DFT results

According to DFT-PBEsol, a neutral B vacancy (site 2 of 2) in MnCoB2 (I-4m2) (32-atom cell) has a density of states within about 0.4 eV of the Fermi level of 0.742 states/eV per atom, a spin polarisation near the Fermi level of 22.08 %, a net spin moment of the cell of 9.223 μB and a largest spin moment on one atom of 1.590 μB.